Calculated properties

Calculations on substitutional aluminum on the silicon site in the vicinity of the polar-face 4H-SiC/SiO2 interface (5.9 Å deep in 4H-SiC, interface 1, Si-face (0001) 4H-SiC/SiO2) with DFT-HSE06 (remark: one site in one model; this method missed its lab check) yield an E(0/-1) − EV in terms of the 4H-SiC valence band edge of 0.55 eV.